| Crystal | Space group | System | Theory | Wavenumber of the lowest-lying optical phonon at the Brillouin zone centre (negative if imaginary) [cm^-1] |
|---|---|---|---|---|
| Y4Bi3Sb | No. 221 | +4.5% shear strain between [110] and [001] | r²SCAN | 51.74 |